When Sr<sub>2</sub>Pb (P-62m) is calculated with HSE06 with spin-orbit coupling, the inversion energy by HSE06 (negative if inverted) is -0.40 eV.
We ran HSE06 with spin-orbit coupling on Sn2O (Imma) and found that its inversion energy by HSE06 (negative if inverted) is -0.31 eV.
When MgAgAs-type LuPtSb is calculated with HSE06 with spin-orbit coupling, the inversion energy by HSE06 (negative if inverted) is 0.32 eV, the band gap by HSE06 with spin-orbit coupling is 0.31 eV and the topological band gap by HSE06 is 0.00 eV.
When RaSn<sub>2</sub> (P-3m1) is calculated with HSE06 with spin-orbit coupling, the inversion energy by HSE06 (negative if inverted) is -1.54 eV.
We ran HSE06 with spin-orbit coupling on PbBi<sub>2</sub>Se<sub>4</sub> (R-3m) and found that its inversion energy by HSE06 (negative if inverted) is -0.04 eV, its band gap by HSE06 with spin-orbit coupling is 0.04 eV and its topological band gap by HSE06 is 0.04 eV.